Calculated properties

Q: What does HISS give for C on O's site near the interface of amorphous Al2O3 on amorphous InGaZn4O7 (1.9 Å into the amorphous InGaZn4O7 from interface 1) (remark: one site in one model; one charge is only metastable; the glass itself may hold the carrier; includes a wider rearrangement of the stack; an unsure charge correction; the same calculation in HSE06 missed its lab check)?
A: The +6/+4 CTL referenced to the VBM of amorphous InGaZn₄O₇ is 3.82 eV.

Q: What does TASK give for an O-vacancy defect with NH added, near the a-HfO₂/a-InGaZn₄O₇ heterointerface (0.2 Å deep in a-HfO₂, measured from interface 1) (remark: one site in one model; one charge is only metastable; the glass itself may hold the carrier; the passivant doesn't stay bonded at the defect; the defect moves or rebonds away from this site; a nearby site is lower; a lower state of another sort isn't counted; includes a wider rearrangement of the stack; the same calculation in HSE06 missed its lab check)?
A: The +5/+4 CTL referenced to the VBM of amorphous InGaZn₄O₇ is 0.06 eV.